We ran HSEsol on α-VIr (under uniaxial strain of -1.5% in the [100] direction, other dimensions fixed) and found that its electronic DOS in a window of about ±0.2 eV centered on the Fermi energy is 0.149 states/eV per atom, its total energy per atom referenced to zero strain is 5.689 meV atom⁻¹ and its uniaxial stress σ (positive in tension) is -9.480 GPa.